Computed values

Formula & Case & Functional & Remark & Desorption energy of both gaseous products [eV] \\
\hline
(101)-oriented α-cristobalite SiO$_2$ with 4.9 single surface silanol groups per square nanometer & etch step (*O)SnF3 + HF(g) + H2O(g) → *OH + H2O(g) + SnF4(g) (HF breaking the last Sn-O back bond, with H2O as the proton's relay; once the site has reacted with 2 HF; Sn in place of the reacting Si atom; the site also has a dative bond to *OH), 1.63 nm² supercell & HSE06-D3(BJ)//r2SCAN+rVV10 with a ωB97M-V cluster correction & not checked against measurements; a better way to the gas may need less; other bonds change too & 2.18 \\
amorphous Al$_2$O$_3$ with an OH coverage of 7.2 nm⁻² & etch step *Al + *OH + HF(g) + H2O(g) → *Al-F + H2O(g) + H2O(g) (HF turning OH into H2O, with H2O as the proton's relay), surface unit cell of 1.11 nm² & ωB97M-V//r2SCAN+rVV10 & not checked against measurements; a better way to the gas may need less; one patch of a glass that a learned potential made; the surface is metastable, as it has a lower form & 0.95 \\